Computed values

Sn2HgS3 (I4/mmm) by LDA -> electronic density of states near the Fermi level (within about 0.2 eV) 0.296 states/eV per atom
(10-10)-oriented Sr6ZnBi2 surface (P-62m), 7.6 Å thick film by PBEsol (remark: doubtful) -> electronic density of states near the Fermi level (within about 0.2 eV) 0.569 states/eV per atom
BaFe2Si2 (I4/mmm) by LDA (VWN) -> electronic density of states near the Fermi level (within about 0.2 eV) 0.766 states/eV per atom
ScZrBi (P4/nmm), (100) surface, 10.6 Å film by r²SCAN+SOC -> electronic density of states near the Fermi level (within about 0.2 eV) 1.032 states/eV per atom
(010)-oriented MgZr3Pt2PdAl2 surface (Amm2), 18.6 Å thick film by LDA -> electronic density of states near the Fermi level (within about 0.2 eV) 0.722 states/eV per atom
BaSrF2 (R-3m) by r²SCAN+SOC -> electronic density of states near the Fermi level (within about 0.2 eV) 0.259 states/eV per atom, average Fermi velocity 2.885 10⁵ m/s
(10-10)-oriented LaIrSb surface (P-62m), 19.4 Å thick film by r2SCAN -> electronic density of states near the Fermi level (within about 0.2 eV) 0.422 states/eV per atom
HfAuN (Pmmn) by LDA -> electronic density of states near the Fermi level (within about 0.2 eV) 0.158 states/eV per atom
La2Fe2Al2C (C2/m) by HSE06 -> electronic density of states near the Fermi level (within about 0.2 eV) 0.381 states/eV per atom
Nb5Pd4Au (P4/mmm), (110) surface, 7.9 Å film by LDA -> electronic density of states near the Fermi level (within about 0.2 eV) 1.039 states/eV per atom
SrPt2CuSi2, film with its surfaces parallel to the (10-10) planes, ~11 Å thick, indexed on the ordered crystal's axes by SG4 (remark: doubtful) -> electronic density of states near the Fermi level (within about 0.2 eV) 0.371 states/eV per atom
La2BiTe (I41/amd), (001) surface, 9.7 Å film by r²SCAN+SOC (remark: doubtful) -> electronic density of states near the Fermi level (within about 0.2 eV) 0.426 states/eV per atom
(110)-oriented MgRuNiAl surface (F-43m), 4.2 Å thick film by r²SCAN+rVV10 -> electronic density of states near the Fermi level (within about 0.2 eV) 1.203 states/eV per atom
FeCoGa (I4mm) by BEEF-vdW -> electronic density of states near the Fermi level (within about 0.2 eV) 0.705 states/eV per atom, average Fermi velocity 3.438 10⁵ m/s, spin polarisation in the vicinity of the Fermi level -42.43 %, highest spin magnetic moment among all atomic sites 2.284 μB
Zr2Ni2Sn (P42/mnm), (100) surface, 7.0 Å film by PBEsol -> electronic density of states near the Fermi level (within about 0.2 eV) 0.877 states/eV per atom
Nb8Ni (I4/mmm), (100) surface, 19.1 Å film by BEEF-vdW -> electronic density of states near the Fermi level (within about 0.2 eV) 1.094 states/eV per atom